First-principles data

Calculations on LaScRu (P4/nmm) with PET-MAD-S 1.6 (machine-learned potential) (remark: doubtful: it relaxed to a cell whose proportions differ from the given one's by over 8%) yield a shear modulus (Hill average) of 13.70 GPa, a Young's modulus (Hill average) of 38.38 GPa, an elastic constant C11 of 67.26 GPa, an elastic constant C12 of 50.47 GPa, an elastic constant C13 of 70.28 GPa and an elastic constant C33 of 132.3 GPa.
With PET-MAD-S 1.6 (machine-learned potential), we obtain for CaMgSi3 (Pmn21) a formation energy of -0.12 eV/atom.
With rVV10, we obtain for Mg4Cd2TeSe5 (P1) (-2% uniaxial strain along [001]) a calculated band gap of 1.50 eV.
Calculations on YNi2SiAs (Fmm2) with DFT-r2SCAN yield a lattice constant a of 5.595 Å, a lattice constant b of 5.606 Å, a lattice constant c of 9.710 Å, a density of 6.745 g/cm³, a mean distance to the nearest neighbour of 2.441 Å and a mean distance from As to its 5 nearest neighbours of 2.386 Å.